Calculated properties

TiPd₄ (space group I4/m) by PET-MAD-S 1.6 (machine-learned potential) → lowest ω_opt(Γ) (< 0 if imaginary) 115.9 cm⁻¹
Sr2CuO3 (space group Immm), Hf substituting for Cu, 1 in 5 by AM05 → D(E) averaged from about 0.4 eV below to about 0.4 eV above E_F 0.243 states/eV per atom
Rh4CuAl3 (space group R-3m), neutral Al vacancy (8-fold site), 32-atom cell by PBEsol → D(E) averaged from about 0.4 eV below to about 0.4 eV above E_F 0.503 states/eV per atom
La₃AuAl₃Si₂ (space group P31m), neutral antisite Al on the Si sublattice, 27-atom cell, μ_i = μ_i(pure element) by PET-OMAD-S (machine-learned potential) → E_f 0.64 eV